Simulation summary

Task: estimate the PBE result for Ag2Cu3InSn2 (Pm) (+2% strain applied along the [010] axis).
Answer: atomic volume 18.9 Å^3/atom

Q: What does PBEsol give for zinc-blende HfC (F-43m) (+2.4% uniaxial strain along [111])?
A: The atomic volume is 15.7 Å^3/atom.